First-principles data

dicalcium germanate (Ca2GeO4) in Fddd, at a temperature of 600 K by r2SCAN → κ_L,a 3.2 W/mK, lattice thermal conductivity along the b axis 3.9 W/mK, lattice thermal conductivity along the c axis 4.2 W/mK
MnIn2Se3S in P1, at a temperature of 600 K by r2SCAN+rVV10 → κ_L,a 1.7 W/mK, lattice thermal conductivity along the b axis 1.8 W/mK, lattice thermal conductivity along the c axis 2.2 W/mK
Li2HfF6 in P-31m by r2SCAN → average self-force constant of Li 54 N/m, average self-force constant of Hf 486 N/m, average self-force constant of F 126 N/m
ScNiP in Pnma, valence-band holes by r2SCAN + spin-orbit coupling (remark: The undoped crystal's own electrons and holes change the coefficient by 10 μV/K or more up to 10²⁰ per cm³ at 300 K, up to 10²⁰ at 600 K and up to 10²¹ at 900 K, and the second set's often at heavier doping and lower temperature too. Those values, of which some even have their sign reversed, hang on the overlap, and on giving electrons and holes the same relaxation time. r2SCAN can close a real gap. HSE06 gives these bands no gap) → maximum S²σ/τ at 300 K 3.5 ×10¹⁰ W/(m K² s), maximum S²σ/τ at 600 K 8.2 ×10¹⁰ W/(m K² s), maximum S²σ/τ at 900 K 10 ×10¹⁰ W/(m K² s)